Simulation summary

When Ag1 Cu8 (I4/mmm) is calculated with PET-OMAD-S (machine-learned potential), the G_VRH is 47.65 GPa, the VRH-averaged elastic modulus E is 129.0 GPa, the stiffness matrix element C11 is 219.4 GPa, the stiffness matrix element C12 is 88.55 GPa, the stiffness matrix element C13 is 135.8 GPa and the stiffness matrix element C33 is 164.4 GPa.

When SrCO3 (strontianite (aragonite type), Pnma) is measured, the shear modulus is 32 GPa (single crystal, 298 K, from single-crystal stiffnesses, Brillouin spectroscopy). We ran MACE-MPA-0 (machine-learned potential) on SrCO3 (R3m) and found that its G_VRH is 26.03 GPa, its VRH-averaged elastic modulus E is 66.97 GPa, its stiffness matrix element C11 is 130.7 GPa, its stiffness matrix element C12 is 50.73 GPa, its stiffness matrix element C13 is 29.68 GPa and its stiffness matrix element C33 is 50.72 GPa.

We ran Stillinger-Weber (force field) on HgZn3Se3Te (Pmm2) and found that its G_VRH is 26.88 GPa, its VRH-averaged elastic modulus E is 71.05 GPa, its Poisson's ratio (Voigt–Reuss–Hill average) is 0.321, its polycrystalline longitudinal sound velocity is 4.060 km/s, its transverse elastic wave velocity in the polycrystal is 2.083 km/s and its θD from elastic constants is 236.0 K.

When Al1 Nb1 Ru3 Ti1 (Amm2) is calculated with PET-MAD-S 1.6 (machine-learned potential), the G_VRH is 109.4 GPa, the VRH-averaged elastic modulus E is 276.4 GPa, the Poisson's ratio (Voigt–Reuss–Hill average) is 0.264, the polycrystalline longitudinal sound velocity is 6.194 km/s, the transverse elastic wave velocity in the polycrystal is 3.508 km/s and the θD from elastic constants is 474.5 K.

When As1 Ga2 In3 Sb4 (R3m) is calculated with PET-MAD-S 1.6 (machine-learned potential), the G_VRH is 24.44 GPa, the VRH-averaged elastic modulus E is 62.38 GPa, the stiffness matrix element C11 is 82.73 GPa, the stiffness matrix element C12 is 29.19 GPa, the stiffness matrix element C13 is 25.40 GPa and the stiffness matrix element C33 is 92.79 GPa.

We ran DFT-PBEsol on K1 Na1 O5 S2 (P2_1/m) and found that its G_VRH is 5.42 GPa, its VRH-averaged elastic modulus E is 14.44 GPa, its highest zone-center phonon frequency of the computed cell is 1212 cm⁻¹, its Poisson's ratio (Voigt–Reuss–Hill average) is 0.332, its polycrystalline longitudinal sound velocity is 3.203 km/s and its transverse elastic wave velocity in the polycrystal is 1.608 km/s.

When Pt1 Zr2 (Immm) is calculated with PET-OMat-S (machine-learned potential), the G_VRH is 48.96 GPa, the VRH-averaged elastic modulus E is 131.0 GPa, the highest zone-center phonon frequency of the computed cell is 226.8 cm⁻¹, the Poisson's ratio (Voigt–Reuss–Hill average) is 0.338, the polycrystalline longitudinal sound velocity is 4.383 km/s and the transverse elastic wave velocity in the polycrystal is 2.167 km/s.

When La1 O12 Si2 Y4 (C2/m) is calculated with SevenNet-0 (machine-learned potential), the G_VRH is 64.69 GPa, the VRH-averaged elastic modulus E is 170.3 GPa, the highest zone-center phonon frequency of the computed cell is 679.4 cm⁻¹, the Poisson's ratio (Voigt–Reuss–Hill average) is 0.316, the polycrystalline longitudinal sound velocity is 6.922 km/s and the transverse elastic wave velocity in the polycrystal is 3.589 km/s.